Within MGGAC, intermetallic Mo₃Ir (space group P2/m) is found to have a N(E) within ~0.2 eV of E_F of 0.924 states/eV per atom and an average Fermi velocity of 4.298 10⁵ m/s.
intermetallic NbIrZn (space group P-6m2) was studied in HISS, where its N(E) within ~0.2 eV of E_F equals 0.485 states/eV per atom and its average Fermi velocity equals 6.346 10⁵ m/s.
Within revTPSS, the rubidium silver telluride Rb₃AgTe (space group P6₃/m) (lattice parameters set to Cs₃AgTe values) (remark: doubtful) is found to have a N(E) within ~0.2 eV of E_F of 0.451 states/eV per atom.
intermetallic WRuCu₂ (space group Ama2) was studied in r2SCAN+D3(BJ)-ATM (remark: doubtful), where its N(E) within ~0.2 eV of E_F equals 0.630 states/eV per atom.
intermetallic BaPtIn₃ (space group I4mm) was studied in r2SCAN+D3(BJ), where its N(E) within ~0.2 eV of E_F equals 0.461 states/eV per atom.
the palladium sulfide Pd₄S (space group P-42₁c) (uniaxial [100] strain of +3.6%) was studied in HSE03, where its N(E) within ~0.2 eV of E_F equals 0.398 states/eV per atom, its ΔE vs. the undeformed cell equals 6.376 meV/atom and its uniaxial stress (tension positive) equals 3.777 GPa.
GeSi₃C₃Sn (space group Pmm2) was studied in hybrid DFT (HSE06), where its N(E) within ~0.2 eV of E_F equals 0.141 states/eV per atom.
Hf4AuC2P (space group P-6m2) was studied in r2SCAN+SOC, where its N(E) within ~0.2 eV of E_F equals 0.379 states/eV per atom.
Within rMS-RPBEl, intermetallic CaAgIn (space group I4/mmm) (lattice parameters set to CaMgIn values) is found to have a N(E) within ~0.2 eV of E_F of 0.583 states/eV per atom.
Within AM05, intermetallic HfTaCu (space group P4/nmm) is found to have a N(E) within ~0.2 eV of E_F of 0.805 states/eV per atom.
Within DFT-LDA, intermetallic Pd₂Cu₂Sn (space group I4mm) (lattice parameters set to Au₂Cu₂Sn values) is found to have a N(E) within ~0.2 eV of E_F of 0.400 states/eV per atom.
Within PBEsol+SOC, intermetallic Pt₃Ni₂Au (space group P4/mmm) (at 2.5 GPa) is found to have a N(E) within ~0.2 eV of E_F of 1.324 states/eV per atom, a largest on-site spin moment of 0.567 Bohr magnetons and a largest orbital moment magnitude on any atom of 0.070 Bohr magnetons.